Simulation summary

Q: What does HSE06 give for a Be$_{Ge}$ center in Fe$_{3}$Ge (Pm$\bar{3}$m) (1 of 8 replaced)?
A: The density of states within about 0.4 eV of the Fermi level is 0.406 states/eV per atom, the spin polarisation near the Fermi level is -36.69 %, the net spin moment of the cell is 67.8 μB and the largest spin moment on one atom is 3.024 μB.

Task: estimate the HSE06 result for TaW$_{6}$Mo (P4/mmm).
Answer: density of states within about 0.4 eV of the Fermi level 0.304 states/eV per atom

Task: estimate the HSE06 result for a Cu$_{Mg}$ center in Mg$_{2}$Ga$_{5}$ (I4/mmm) (1 of 12 replaced).
Answer: density of states within about 0.4 eV of the Fermi level 0.223 states/eV per atom

Task: estimate the r2SCAN result for Mg$_{4}$Co$_{3}$IrSn$_{4}$ (I$\bar{4}$2m) (remark: doubtful: the cell isn't fully relaxed).
Answer: density of states within about 0.4 eV of the Fermi level 0.546 states/eV per atom, spin polarisation near the Fermi level -0.12 %, highest zone-centre vibration of the computed cell 274.6 cm⁻¹, largest spin moment on one atom 0.934 μB and energy of mixing from MgCoSn and MgIrSn in the P4/nmm structure 2.991 meV/atom

Task: estimate the PBEsol result for a Fe$_{Nb}^{×}$ center in FeNbF$_{6}$ (Fm$\bar{3}$m) (32-atom supercell).
Answer: density of states within about 0.4 eV of the Fermi level 0.528 states/eV per atom, spin polarisation near the Fermi level -95.47 %, net spin moment of the cell 19 μB and largest spin moment on one atom 3.863 μB

Task: estimate the HSE06 result for Ba$_{2}$SrZn (P4/mmm).
Answer: density of states within about 0.4 eV of the Fermi level 0.913 states/eV per atom

Q: What does PBEsol give for a Si$_{Ga}$ center in Zr$_{6}$AuGa (Pm$\bar{3}$) (1 of 4 replaced)?
A: The density of states within about 0.4 eV of the Fermi level is 0.849 states/eV per atom.

Task: estimate the r2SCAN+SOC result for N substituting for C (next to 4 Ta and 2 W) in Ta2W3TiC6 (P4mm) (1 in 24).
Answer: density of states within about 0.4 eV of the Fermi level 0.374 states/eV per atom